Simulation summary

* Ba2AgSb3 (Fmmm): r2SCAN+rVV10 DOS at E_F 0.30 per eV per atom